Simulation summary

underdense amorphous InGaZnO4 of density 5.24 g/cm³, In atom (neighbours O at 2.15, 2.23, 2.25, 2.30 and 2.47 Å; H at 1.75 Å; nearest metal Zn at 2.96 Å; 1.75 Å from the defect) at interstitial H (charge -1; as H on metal; nearest metals In at 1.7 Å, Ga at 2.7 Å, Zn at 3.0 Å, Zn at 3.3 Å and Ga at 3.5 Å); HSE06 ΔSCF on r²SCAN geometries (remark: not checked against measurements; a learned potential made the glass; usually not the lowest form at this charge; without the cell's charged background, about 0.2 eV higher per unit of positive charge); core-level In 3d binding-energy shift (relative to its element's mean in the defect-free film): -0.16 eV
bixbyite In2O3, Be_In center, charge -1, on the In site with 6 O at 2.13 to 2.23 Å, atom: In with 6 O at 2.09 to 2.23 Å, 4.1 Å from the defect; PBEsol ΔSCF on r²SCAN geometries (remark: such values missed their lab check, which had only other elements); core-level In 3d binding-energy shift (relative to the same site in the perfect crystal): -0.66 eV; core-level In 3d binding-energy shift (relative to the mean over In's sites in the perfect crystal): -0.70 eV
amorphous phase of In-Ga-Zn-O with 5:1:3 cation stoichiometry, In atom (neighbours O at 2.11, 2.17, 2.17, 2.20 and 2.32 Å; H at 1.88 Å; nearest metal Ga at 3.11 Å; 1.88 Å from the defect) at interstitial H (charge -1; as H on metal; nearest metals In at 1.9 Å, In at 2.1 Å, Ga at 2.2 Å, Zn at 3.0 Å and Zn at 3.1 Å); r²SCAN ΔSCF (remark: not checked against measurements; a learned potential made the glass; usually not the lowest form at this charge; without the cell's charged background, about 0.2 eV higher per unit of positive charge); core-level In 3d binding-energy shift (relative to its element's mean in the defect-free film): -0.17 eV
amorphous phase of In-Ga-Zn-O with 2:1:1 cation stoichiometry, In atom (neighbours O at 2.03, 2.04, 2.14, 2.24 and 2.34 Å; nearest metal Ga at 3.03 Å), melt-quench model no. 6, without defects; LAK ΔSCF on r²SCAN geometries (remark: not checked against measurements; a learned potential made the glass); core-level In 3d binding-energy shift (relative to its element's mean in the defect-free film): -0.01 eV
amorphous indium-zinc oxide (2:1 In:Zn), In atom (neighbours O at 2.02, 2.05, 2.09 and 2.13 Å; nearest metal In at 3.22 Å; 2.42 Å from the defect) at an O vacancy (charge +2; the missing O was bonded to 3 In; nearest metals In at 2.2 Å, In at 2.4 Å, In at 2.6 Å, In at 3.2 Å and Zn at 3.3 Å); HSE06 ΔSCF on r²SCAN geometries (remark: not checked against measurements; a learned potential made the glass; without the cell's charged background, about 0.2 eV higher per unit of positive charge); core-level In 3d binding-energy shift (relative to its element's mean in the defect-free film): 0.46 eV
amorphous phase of In-Ga-Zn-O with 2:2:1 cation stoichiometry, In atom (with a share of the trapped electrons; neighbours O at 2.15, 2.18, 2.27, 2.31 and 2.39 Å; nearest metal In at 2.83 Å; 2.74 Å from the defect) at interstitial H (charge -1; as a hydroxyl; nearest metals Ga at 2.4 Å, In at 2.6 Å, In at 2.7 Å, In at 3.2 Å and In at 3.2 Å); r²SCAN ΔSCF (remark: not checked against measurements; a learned potential made the glass; metals trap two of the electrons, and in HSE06 such forms are almost never as stable as charge +1; includes a lasting rearrangement of the glass; without the cell's charged background, about 0.2 eV higher per unit of positive charge); core-level In 3d binding-energy shift (relative to its element's mean in the defect-free film): -0.39 eV
amorphous phase of In-Ga-Zn-O with 1:1:2 cation stoichiometry, In atom (neighbours O at 2.08, 2.11, 2.13, 2.17, 2.21 and 2.27 Å; nearest metal Ga at 2.89 Å), melt-quench model no. 1, without defects; r²SCAN ΔSCF (remark: not checked against measurements; a learned potential made the glass); core-level In 3d binding-energy shift (relative to its element's mean in the defect-free film): -0.61 eV
amorphous indium-gallium oxide (1:1 In:Ga), In atom (neighbours O at 2.09, 2.14, 2.14, 2.19 and 2.28 Å; nearest metal In at 3.03 Å; 3.03 Å from the defect) at interstitial H (charge +1; as a hydroxyl; nearest metals In at 2.6 Å, In at 2.7 Å, In at 2.7 Å, In at 3.0 Å and Ga at 3.0 Å); r²SCAN ΔSCF (remark: not checked against measurements; a learned potential made the glass; includes a lasting rearrangement of the glass; without the cell's charged background, about 0.2 eV higher per unit of positive charge); core-level In 3d binding-energy shift (relative to its element's mean in the defect-free film): 0.71 eV
amorphous phase of In-Ga-Zn-O with 2:1:2 cation stoichiometry, In atom (with a share of the trapped electrons; neighbours O at 2.12, 2.17, 2.20 and 2.25 Å; nearest metal In at 2.87 Å; 2.12 Å from the defect) at an O vacancy holding one H (charge -1; as H on metal; the missing O was bonded to 3 In; nearest metals In at 2.1 Å, In at 2.1 Å, In at 2.2 Å, Ga at 3.3 Å and In at 3.3 Å); LAK ΔSCF on r²SCAN geometries (remark: not checked against measurements; a learned potential made the glass; metals trap two of the electrons, and in HSE06 such forms are almost never as stable as charge +1; without the cell's charged background, about 0.2 eV higher per unit of positive charge); core-level In 3d binding-energy shift (relative to its element's mean in the defect-free film): -0.23 eV
amorphous phase of In-Ga-Zn-O with 4:2:3 cation stoichiometry, In atom (neighbours O at 2.07, 2.17, 2.18, 2.23, 2.26 and 2.35 Å; nearest metal Zn at 3.17 Å; 2.71 Å from the defect) at interstitial H (charge +1; as a hydroxyl; nearest metals In at 2.6 Å, In at 2.6 Å, In at 2.7 Å, Ga at 2.8 Å and In at 3.0 Å); HSE06 ΔSCF on r²SCAN geometries (remark: not checked against measurements; a learned potential made the glass; without the cell's charged background, about 0.2 eV higher per unit of positive charge); core-level In 3d binding-energy shift (relative to its element's mean in the defect-free film): 0.28 eV
amorphous phase of In-Ga-Zn-O with 5:1:6 cation stoichiometry, random atom, defects: none; r²SCAN ΔSCF (remark: not checked against measurements; a learned potential made the glass); core-level In 3d binding-energy shift (relative to its element's mean in the defect-free film, mean over 8 sites): -0.04 eV; core-level In 3d binding-energy shift (relative to its element's mean in the defect-free film, lowest of 8 sites): -0.38 eV; core-level In 3d binding-energy shift (relative to its element's mean in the defect-free film, highest of 8 sites): 0.16 eV; scatter (1σ) of the core-level In 3d binding-energy shift (over 8 sites): 0.19 eV; core-level In 3d binding-energy shift (relative to its element's mean in the defect-free film, mean over the 4 sites where it's bonded to 5 O): -0.02 eV; core-level In 3d binding-energy shift (relative to its element's mean in the defect-free film, mean over the 4 sites where it's bonded to 6 O): -0.06 eV
amorphous phase of In-Ga-Zn-O with 10:1:1 cation stoichiometry, In atom (neighbours O at 2.12, 2.14, 2.16, 2.18 and 2.63 Å; H at 1.92 Å; nearest metal Ga at 3.11 Å; 1.92 Å from the defect) at interstitial H (charge -1; as H on metal; nearest metals In at 1.9 Å, In at 2.0 Å, Ga at 2.8 Å, Ga at 3.0 Å and In at 3.1 Å); HSE06 ΔSCF on r²SCAN geometries (remark: not checked against measurements; a learned potential made the glass; usually not the lowest form at this charge; without the cell's charged background, about 0.2 eV higher per unit of positive charge); core-level In 3d binding-energy shift (relative to its element's mean in the defect-free film): 0.10 eV
amorphous phase of In-Ga-Zn-O with 3:1:2 cation stoichiometry, In atom (with a share of the trapped electrons; neighbours O at 2.10, 2.12, 2.29 and 2.55 Å; nearest metal In at 2.84 Å; 2.72 Å from the defect) at interstitial H (charge -1; as a hydroxyl; nearest metals Ga at 2.4 Å, In at 2.6 Å, Zn at 2.7 Å, In at 2.7 Å and In at 2.9 Å); HSE06 ΔSCF on r²SCAN geometries (remark: not checked against measurements; a learned potential made the glass; metals trap two of the electrons, and in HSE06 such forms are almost never as stable as charge +1; includes a lasting rearrangement of the glass; without the cell's charged background, about 0.2 eV higher per unit of positive charge); core-level In 3d binding-energy shift (relative to its element's mean in the defect-free film): -0.10 eV
InP, v_In–v_P pair, charge 0, atom: In with 3 P at 2.49 to 2.52 Å, 3.1 Å from the defect; PBEsol ΔSCF on r²SCAN geometries (remark: such values missed their lab check, which had only other elements; one k-point can split like atoms by about 0.3 eV; less sure, as charge may have moved towards the hole); core-level In 3d binding-energy shift (relative to the perfect crystal): 0.62 eV
amorphous phase of In-Ga-Zn-O with 1:3:2 cation stoichiometry, In atom (with a share of the trapped electrons; neighbours O at 2.23, 2.36 and 2.37 Å; nearest metal Ga at 3.01 Å; 3.85 Å from the defect) at interstitial H (charge -1; as a hydroxyl; nearest metals Ga at 2.4 Å, Ga at 2.5 Å, Ga at 2.5 Å, Ga at 2.7 Å and In at 3.3 Å); HSE06 ΔSCF on r²SCAN geometries (remark: not checked against measurements; a learned potential made the glass; it may ionize in a larger cell; metals trap two of the electrons, and in HSE06 such forms are almost never as stable as charge +1; without the cell's charged background, about 0.2 eV higher per unit of positive charge); core-level In 3d binding-energy shift (relative to its element's mean in the defect-free film): -0.94 eV
amorphous In-Ga-Zn oxide (In:Ga:Zn = 3:1:1), In atom (neighbours O at 2.07, 2.10, 2.11, 2.11 and 2.22 Å; nearest metal Ga at 3.18 Å), defect-free, quenched sample 2; r²SCAN ΔSCF (remark: not checked against measurements; a learned potential made the glass); core-level In 3d binding-energy shift (relative to its element's mean in the defect-free film): -0.05 eV